Relaxed structures from a DFT study of the aqueous equilibrium [Cu(C10H12N2O8)]²⁻ + H2O ⇌ [Cu(C10H12N2O8)(OH)]³⁻ + H⁺; ligand, in any protonation state: ethylenediaminetetraacetate

They can include metastable forms and fragments. Learned potentials proposed many of the starting structures.

A dissolved species (10 C, 1 Cu, 13 H, 2 N and 9 O atoms, charge -3, doublet), relaxed in B3LYP-D4 in a continuum of water:
35
pbc="F F F"
Cu 0.407 -0.987 0.99
O 0.554 -2.24 -0.626
C -0.311 -2.193 -1.559
O -0.276 -2.926 -2.574
C -1.5 -1.224 -1.445
N -1.39 -0.183 -0.431
C -2.569 -0.011 0.409
C -3.863 0.533 -0.232
O -3.9 0.758 -1.471
O -4.826 0.713 0.569
C -0.795 1.068 -0.908
C 0.692 0.925 -1.201
N 1.477 0.517 -0.011
C 2.79 -0.025 -0.404
C 3.457 -0.867 0.694
O 2.713 -1.36 1.587
O 4.699 -1.04 0.595
C 1.631 1.632 0.953
C 0.693 1.57 2.157
O 0.139 0.45 2.411
O 0.559 2.597 2.853
H -1.679 -0.807 -2.451
H -2.368 -1.863 -1.217
H -2.819 -0.981 0.868
H -2.312 0.659 1.243
H -1.284 1.43 -1.831
H -0.958 1.839 -0.14
H 1.079 1.88 -1.596
H 0.85 0.17 -1.982
H 3.471 0.782 -0.722
H 2.649 -0.693 -1.266
H 2.648 1.613 1.373
H 1.517 2.604 0.448
O -0.466 -2.363 2.032
H -0.709 -1.975 2.884

A dissolved species (10 C, 1 Cu, 13 H, 2 N and 9 O atoms, charge -3, doublet), relaxed in B3LYP-D4 in a continuum of water:
35
pbc="F F F"
Cu -0.725 -0.481 -1.157
O -3.186 -0.936 -0.66
C -3.252 -0.865 0.597
O -4.125 -1.416 1.32
C -2.176 -0.058 1.343
N -1.304 0.718 0.447
C -2.032 1.862 -0.14
C -1.486 2.232 -1.517
O -0.885 1.301 -2.153
O -1.687 3.377 -1.966
C -0.078 1.206 1.131
C 0.996 0.137 1.27
N 1.4 -0.406 -0.033
C 1.764 -1.813 0.011
C 0.553 -2.738 0.189
O -0.597 -2.292 -0.127
O 0.76 -3.897 0.616
C 2.287 0.45 -0.811
C 3.728 0.688 -0.306
O 4.396 1.531 -0.973
O 4.157 0.05 0.691
H -1.566 -0.776 1.907
H -2.665 0.604 2.079
H -2.013 2.734 0.532
H -3.085 1.588 -0.294
H 0.316 2.046 0.544
H -0.341 1.605 2.126
H 0.623 -0.69 1.89
H 1.848 0.576 1.817
H 2.495 -2.054 0.801
H 2.229 -2.091 -0.949
H 1.821 1.438 -0.934
H 2.371 0.031 -1.828
O -0.34 -1.361 -2.825
H -0.204 -2.3 -2.637

A dissolved species (10 C, 1 Cu, 13 H, 2 N and 9 O atoms, charge -3, doublet), relaxed in B3LYP-D4 in a continuum of water:
35
pbc="F F F"
Cu -0.714 -0.522 -1.135
O -3.186 -0.985 -0.639
C -3.252 -0.915 0.617
O -4.123 -1.469 1.34
C -2.177 -0.108 1.365
N -1.305 0.671 0.472
C -2.034 1.811 -0.12
C -1.488 2.18 -1.497
O -0.882 1.248 -2.13
O -1.694 3.321 -1.95
C -0.082 1.162 1.159
C 0.997 0.098 1.297
N 1.406 -0.439 -0.007
C 1.774 -1.845 0.031
C 0.565 -2.776 0.203
O -0.588 -2.328 -0.095
O 0.78 -3.94 0.611
C 2.291 0.422 -0.781
C 3.731 0.661 -0.274
O 4.161 0.021 0.721
O 4.398 1.506 -0.939
H -1.567 -0.825 1.929
H -2.668 0.553 2.101
H -2.017 2.686 0.55
H -3.086 1.535 -0.274
H 0.309 2.005 0.575
H -0.349 1.557 2.155
H 0.627 -0.732 1.914
H 1.846 0.54 1.847
H 2.503 -2.087 0.822
H 2.242 -2.117 -0.929
H 1.823 1.411 -0.898
H 2.374 0.009 -1.799
O -0.308 -1.477 -2.76
H -0.307 -0.832 -3.48

A dissolved species (10 C, 1 Cu, 13 H, 2 N and 9 O atoms, charge -3, doublet), relaxed in B3LYP-D4 in a continuum of water:
35
pbc="F F F"
Cu -1.012 0.88 -0.139
O 0.062 1.877 1.867
C -0.011 1.054 2.817
O 0.136 1.331 4.038
C -0.34 -0.413 2.498
N -0.21 -0.773 1.081
C -0.996 -1.964 0.719
C -0.653 -3.324 1.365
O 0.292 -3.423 2.188
O -1.394 -4.278 0.988
C 1.205 -0.826 0.646
C 1.327 -0.634 -0.856
N 0.655 0.611 -1.305
C 1.465 1.824 -1.1
C 0.581 3.079 -1.087
O -0.663 2.902 -0.886
O 1.134 4.188 -1.248
C 0.229 0.496 -2.715
C -1.122 -0.211 -2.88
O -1.924 -0.148 -1.9
O -1.365 -0.752 -3.984
H 0.286 -1.053 3.138
H -1.385 -0.578 2.803
H -0.947 -2.107 -0.368
H -2.051 -1.752 0.949
H 1.747 -0.029 1.171
H 1.674 -1.78 0.929
H 0.855 -1.474 -1.382
H 2.389 -0.623 -1.153
H 1.966 1.768 -0.124
H 2.247 1.917 -1.872
H 1.005 -0.005 -3.315
H 0.094 1.503 -3.136
O -2.711 1.137 0.702
H -2.566 1.579 1.55

A dissolved species (10 C, 1 Cu, 13 H, 2 N and 9 O atoms, charge -3, doublet), relaxed in B3LYP-D4 in a continuum of water:
35
pbc="F F F"
Cu -0.776 0.476 -0.992
O -0.652 2.547 0.398
C 0.545 2.938 0.415
O 0.931 4.1 0.72
C 1.651 1.954 0.003
N 1.223 0.552 -0.077
C 2.096 -0.264 -0.938
C 3.573 -0.474 -0.541
O 4.037 0.052 0.503
O 4.228 -1.198 -1.345
C 0.977 -0.034 1.262
C 0.044 -1.228 1.177
N -1.221 -0.883 0.48
C -1.817 -2.08 -0.15
C -1.221 -2.397 -1.527
O -0.739 -1.423 -2.179
O -1.301 -3.578 -1.937
C -2.202 -0.204 1.344
C -3.226 0.574 0.506
O -2.902 0.836 -0.697
O -4.292 0.923 1.057
H 2.001 2.267 -0.992
H 2.498 2.08 0.695
H 2.09 0.185 -1.942
H 1.653 -1.262 -1.051
H 0.532 0.747 1.892
H 1.919 -0.342 1.741
H 0.522 -2.041 0.616
H -0.171 -1.616 2.187
H -1.733 -2.951 0.519
H -2.889 -1.903 -0.32
H -1.683 0.525 1.982
H -2.715 -0.921 2.005
O -0.481 1.558 -2.542
H -0.5 2.486 -2.271

A dissolved species (10 C, 1 Cu, 13 H, 2 N and 9 O atoms, charge -3, doublet), relaxed in B3LYP-D4 in a continuum of water:
35
pbc="F F F"
Cu -0.369 1.028 -0.828
O -0.22 -0.529 -2.21
C 0.66 -1.438 -2.1
O 0.757 -2.413 -2.883
C 1.707 -1.348 -0.982
N 1.439 -0.369 0.072
C 2.654 0.266 0.584
C 3.501 1.107 -0.387
O 3.102 1.334 -1.56
O 4.584 1.536 0.102
C 0.694 -0.965 1.194
C -0.733 -1.342 0.834
N -1.542 -0.168 0.426
C -1.911 0.672 1.59
C -0.98 1.858 1.834
O -0.285 2.261 0.846
O -0.993 2.396 2.961
C -2.743 -0.58 -0.324
C -3.343 0.556 -1.166
O -2.589 1.527 -1.459
O -4.534 0.416 -1.541
H 1.848 -2.364 -0.567
H 2.643 -1.087 -1.494
H 2.364 0.947 1.399
H 3.336 -0.482 1.037
H 0.693 -0.248 2.027
H 1.205 -1.875 1.564
H -1.203 -1.837 1.7
H -0.745 -2.065 0.009
H -2.903 1.114 1.415
H -1.989 0.061 2.502
H -3.511 -0.991 0.353
H -2.462 -1.376 -1.027
O 0.465 2.321 -1.978
H 1.407 2.075 -1.942

A dissolved species (10 C, 1 Cu, 13 H, 2 N and 9 O atoms, charge -3, doublet), relaxed in B3LYP-D4 in a continuum of water:
35
pbc="F F F"
Cu 1.064 -0.193 -0.822
O 2.74 -1.1 -0.082
C 2.822 -1.042 1.194
O 3.826 -1.379 1.85
C 1.608 -0.476 1.935
N 0.382 -0.603 1.126
C -0.152 -1.979 1.175
C -0.644 -2.534 2.531
O -0.685 -1.798 3.55
O -0.995 -3.747 2.491
C -0.648 0.437 1.376
C -1.511 0.63 0.139
N -0.712 0.93 -1.082
C -0.381 2.363 -1.187
C 0.788 2.85 -0.314
O 1.684 2.022 -0.001
O 0.791 4.077 -0.028
C -1.432 0.469 -2.281
C -1.41 -1.056 -2.477
O -0.506 -1.717 -1.901
O -2.287 -1.529 -3.249
H 1.511 -0.961 2.915
H 1.812 0.59 2.106
H 0.621 -2.665 0.801
H -0.989 -2.06 0.472
H -0.132 1.365 1.645
H -1.291 0.161 2.222
H -2.085 -0.286 -0.051
H -2.241 1.437 0.317
H -1.272 2.981 -0.983
H -0.07 2.567 -2.223
H -2.477 0.823 -2.274
H -0.951 0.902 -3.171
O 1.931 0.107 -2.531
H 1.291 0.414 -3.187

A dissolved species (10 C, 1 Cu, 13 H, 2 N and 9 O atoms, charge -3, doublet), relaxed in B3LYP-D4 in a continuum of water:
35
pbc="F F F"
Cu -0.585 -0.637 -1.017
O -1.49 -1.989 0.795
C -2.185 -1.262 1.553
O -2.767 -1.644 2.603
C -2.421 0.201 1.142
N -1.373 0.814 0.305
C -1.916 1.944 -0.467
C -1.051 2.355 -1.669
O -0.245 1.509 -2.139
O -1.253 3.51 -2.13
C -0.199 1.25 1.108
C 0.781 0.118 1.375
N 1.195 -0.515 0.097
C 1.607 -1.927 0.2
C 1.318 -2.686 -1.098
O 0.414 -2.198 -1.862
O 1.938 -3.741 -1.33
C 2.188 0.279 -0.655
C 3.604 0.445 -0.06
O 3.88 -0.012 1.078
O 4.405 1.072 -0.811
H -2.6 0.81 2.044
H -3.356 0.188 0.563
H -2.084 2.821 0.182
H -2.894 1.649 -0.877
H 0.309 2.05 0.555
H -0.536 1.683 2.065
H 0.327 -0.655 2.004
H 1.649 0.515 1.918
H 1.014 -2.415 0.987
H 2.667 -2.033 0.464
H 1.785 1.285 -0.819
H 2.301 -0.166 -1.654
O -2.173 -0.839 -2.118
H -2.254 -1.778 -2.333

A dissolved species with 12 outer waters (10 C, 1 Cu, 37 H, 2 N and 21 O atoms, charge -3, doublet), relaxed in B3LYP-D4 in a continuum of water:
71
pbc="F F F"
Cu 0.526 -0.04 0.472
O 0.791 -1.265 -1.136
C -0.101 -1.316 -2.046
O -0.059 -2.12 -3.005
C -1.317 -0.385 -1.977
N -1.296 0.627 -0.928
C -2.459 0.647 -0.054
C -3.807 1.099 -0.633
O -3.94 1.363 -1.85
O -4.755 1.171 0.216
C -0.824 1.948 -1.356
C 0.665 1.94 -1.67
N 1.495 1.55 -0.502
C 2.828 1.087 -0.928
C 3.521 0.209 0.113
O 2.854 -0.173 1.109
O 4.72 -0.112 -0.123
C 1.596 2.647 0.491
C 0.649 2.509 1.677
O 0.149 1.353 1.888
O 0.451 3.505 2.401
H -1.435 0.06 -2.978
H -2.181 -1.052 -1.836
H -2.613 -0.36 0.362
H -2.243 1.297 0.806
H -1.355 2.304 -2.256
H -1.043 2.666 -0.553
H 0.971 2.936 -2.031
H 0.871 1.228 -2.479
H 3.482 1.935 -1.189
H 2.718 0.472 -1.831
H 2.607 2.657 0.924
H 1.444 3.625 0.011
O -0.231 -1.495 1.512
H -0.733 -1.137 2.259
O 3.902 -2.091 2.719
H 3.553 -1.323 2.198
H 4.417 -2.572 2.041
O 0.063 -4.62 -1.736
H 0.888 -4.436 -1.235
H 0.003 -3.834 -2.322
O 2.265 -3.492 -0.401
H 1.974 -3.547 0.545
H 1.831 -2.668 -0.726
O 1.449 -3.409 2.214
H 2.276 -2.978 2.524
H 0.818 -2.652 2.011
O -1.076 3.093 4.701
H -1.407 2.185 4.538
H -0.531 3.27 3.899
O -4.347 0.766 2.845
H -4.728 1.549 3.271
H -4.477 0.919 1.869
O 5.787 0.076 -2.627
H 6.038 -0.837 -2.83
H 5.384 0.028 -1.724
O -2.991 1.648 -4.404
H -3.718 2.162 -4.785
H -3.244 1.526 -3.459
O -1.721 0.49 3.706
H -1.102 0.836 3.024
H -2.626 0.598 3.331
O -1.691 -3.354 0.222
H -1.145 -2.65 0.671
H -1.09 -3.784 -0.418
O 4.952 -2.898 0.123
H 4.028 -3.139 -0.123
H 4.965 -1.919 0.039
O -7.21 1.928 -0.632
H -7.144 2.099 -1.583
H -6.293 1.653 -0.365

A dissolved species with 12 outer waters (10 C, 1 Cu, 37 H, 2 N and 21 O atoms, charge -3, doublet), relaxed in B3LYP-D4 in a continuum of water:
71
pbc="F F F"
Cu 0.814 -0.02 0.585
O 1.313 -1.152 -1.069
C 0.483 -1.262 -2.022
O 0.658 -2.039 -2.997
C -0.821 -0.459 -2.002
N -0.945 0.53 -0.939
C -2.173 0.449 -0.162
C -3.496 0.799 -0.857
O -3.513 1.071 -2.081
O -4.521 0.779 -0.1
C -0.55 1.89 -1.321
C 0.957 2.015 -1.498
N 1.708 1.673 -0.262
C 3.112 1.337 -0.565
C 3.774 0.493 0.526
O 3.02 -0.027 1.396
O 5.021 0.344 0.454
C 1.619 2.751 0.753
C 0.597 2.499 1.856
O 0.192 1.302 2.015
O 0.244 3.456 2.576
H -0.942 -0.011 -3.003
H -1.618 -1.211 -1.906
H -2.279 -0.571 0.237
H -2.081 1.107 0.713
H -1.027 2.206 -2.265
H -0.902 2.58 -0.541
H 1.206 3.041 -1.815
H 1.298 1.341 -2.293
H 3.71 2.245 -0.747
H 3.139 0.736 -1.485
H 2.587 2.85 1.267
H 1.413 3.72 0.274
O 0.094 -1.57 1.493
H -0.522 -1.273 2.183
O 2.974 -3.224 -0.235
H 2.658 -3.305 0.698
H 2.488 -2.44 -0.574
O -1.688 -0.078 3.497
H -2.582 0.076 3.116
H -1.093 0.552 3.034
O 1.026 -4.537 -1.751
H 1.774 -4.257 -1.174
H 0.91 -3.753 -2.33
O -1.033 -3.538 0.056
H -0.607 -2.789 0.561
H -0.333 -3.884 -0.535
O 6.138 -1.881 1.571
H 5.907 -2.604 0.968
H 5.731 -1.073 1.161
O -5.889 1.653 -3.324
H -5.014 1.45 -2.906
H -6.506 1.523 -2.574
O 3.958 -1.598 3.376
H 3.61 -0.952 2.707
H 4.793 -1.881 2.949
O 1.939 -3.281 2.325
H 2.632 -2.764 2.791
H 1.236 -2.608 2.074
O -4.297 0.274 2.541
H -4.707 1.037 2.975
H -4.36 0.47 1.566
O -1.308 -2.534 -4.832
H -0.608 -2.344 -4.158
H -1.186 -3.468 -5.056
O -7.096 1.178 -0.793
H -7.529 0.315 -0.718
H -6.145 1.011 -0.547
O 1.102 6.01 2.08
H 0.796 5.086 2.261
H 0.737 6.537 2.806
